We ran r2SCAN on monoclinic Co₂Ta₂Hf₃ (C2/m, monoclinic) (at a pressure of 8 GPa) and found that its maximum distance from Hf to its first-shell neighbors is 3.252 Å and its volume change is -4.449 %.
We ran v2-sregTM on cubic BiInZr₆ (Pm3̄, cubic) and found that its density of states within about 0.2 eV of the Fermi energy is 1.360 states/eV per atom.
We ran rev-vdW-DF2 on Ga6Se5S (P3m1) (remark: without LO-TO splitting) and found that its top zone-centre optical mode is 317 1/cm.
We ran r2SCAN on cubic SnCu₄Pd (F4̄3m, cubic) and found that its density of states within about 0.2 eV of the Fermi energy is 0.471 states/eV per atom.
We ran evGW0@r²SCAN on BaYAgSe3 (Cmcm) and found that its computed E_gap is 2.4 eV.
When rhombohedral Ti₃Y₅N₈ (R3̄m, rhombohedral) (uniaxial strain ε = -0.8% along [11̄00]) is calculated with HSE06, the density of states within about 0.4 eV of the Fermi energy is 0.219 states/eV per atom, the strain energy is 0.902 meV/atom and the uniaxial normal stress (compression negative) is -2.938 GPa.
We ran HSE06 on orthorhombic PtPdRh₆ (Cmmm, orthorhombic) and found that its density of states within about 0.2 eV of the Fermi energy is 1.021 states/eV per atom.
When rhombohedral Ti₂InC (R3̄m, rhombohedral) is calculated with r2SCAN, the ρ is 6.133 g/cm^3, the mean nearest-neighbour (NN) spacing is 2.350 Å, the unit-cell edge length a is 3.136 Å, the c-axis length is 21.23 Å and the average of the 12 shortest interatomic distances from the In site is 3.081 Å. Experiment gives Ti2InC (P63/mmc) a density of 6.2 g/cm³ (theoretical density from lattice parameters).
When cubic InFe₇N₂ (Fm3̄m, cubic) ((001)-plane biaxial strain: +1.5%) is calculated with MS-PBEl (remark: doubtful), the magnetic moment per atom is 1.6 Bohr magnetons per atom.
We ran r2SCAN on orthorhombic TiSi₂C₃ (Cmc2₁, orthorhombic) and found that its electron effective mass is 1.35 m_0.
We ran rev-vdW-DF2 on 4H-SnS₂ (uniaxial strain ε = -1% along [112̄0]) and found that its volume per atom is 23 Å^3/atom.
When tetragonal GaAlIn₂Ni₁₂ (I4/mmm, tetragonal) ((001)-plane biaxial strain: -1.6%) is calculated with PBEsol+DMFT, the computed E_gap is 0.0 eV.
When Cs4Sn2Cl4IBr3 (Amm2) is calculated with PBEsol (remark: doubtful), the refractive index at a wavelength of 193 nm is 1.786 and the optical constant k at λ = 193 nm is 0.820.
When tetragonal AgPt₅ (P4/mmm, tetragonal) ((100)-plane biaxial strain: +1.6%) is calculated with r2SCAN, the computed E_gap is 0.0 eV.
We ran PBEsol on kesterite ZnAg₂SiS₄ ((001)-plane biaxial strain: -1.5%) and found that its electron effective mass is 0.19 m_0.
We ran LDA on tetragonal Sn₂GeSiN₄ (I4̄2m, tetragonal) and found that its density of states within about 0.2 eV of the Fermi energy is 0.345 states/eV per atom.
We ran LDA on trigonal Mo₂NbS₃Se₃ (P3m1, trigonal) (remark: doubtful: it includes the strain energy of another functional's geometry) and found that its ΔH_f is -1.0 eV/atom.
We ran SevenNet-0 (machine-learned potential) on tetragonal NpLi₄O₅ (I4/m, tetragonal) and found that its bulk modulus B is 82 GPa.
We ran PBEsol on tetragonal Ti₂YS₄I (P4/mmm, tetragonal) ((001)-plane biaxial strain: -3%) and found that its density of states within about 0.2 eV of the Fermi energy is 0.551 states/eV per atom, its strain energy is 34.53 meV/atom and its mean biaxial stress (tension positive) is -7.532 GPa.
When rhombohedral Pd₃TeSe₅ (R3, rhombohedral) is calculated with SevenNet-0 (machine-learned potential), the ΔH_f is -0.3 eV/atom.
When monoclinic BiBa₅PO₂ (Cm, monoclinic) is calculated with PBEsol, the median photon energy of the optical transitions is 2.970 eV.
When Zn3InAlTe6 (R3) is calculated with HSE06, the electron effective mass is 0.20 m_0.
We ran HSE06 on tetragonal UGeSe (I4/mmm, tetragonal) (uniaxial strain ε = +1.5% along [001]) and found that its density of states within about 0.2 eV of the Fermi energy is 0.176 states/eV per atom, its spin polarization near E_F is 8.16 % and its maximum local spin moment is 1.949 μB. Measurements on unstrained UGeSe (UGeTe type, I4/mmm) find an ordered moment of 0.3 μB (for U).
When monoclinic C₃H₃IN₂O₃ (P2₁/m, monoclinic) (at a pressure of 4.5 GPa) is calculated with HSE06+D3(BJ), the volume per atom is 10 Å^3/atom.